Computed values

Cd2MgSe3 in P3m1, +1.5% uniaxial strain along [1-100]
functional: r2SCAN0
remark: doubtful: it includes the strain energy of another functional's geometry
energy relative to the unstrained cell: 0.460 meV/atom

AgAuF4 in I4/mcm, -1% biaxial strain in the (001) plane
functional: PET-OMat-S+D3(BJ) (machine-learned potential)
energy relative to the unstrained cell: 0.506 meV/atom
mean in-plane stress, positive in tension: -0.549 GPa

Al4P3As in R3m, +6.75% shear strain between [1-100] and [0001]
functional: GFN1-xTB (tight binding)
energy relative to the unstrained cell: 9.887 meV/atom
shear stress: 2.233 GPa

RuNiAl2 in P4/mmm, +1% biaxial strain in the (001) plane
functional: PET-OMat-S (machine-learned potential)
energy relative to the unstrained cell: 2.420 meV/atom
mean in-plane stress, positive in tension: 3.006 GPa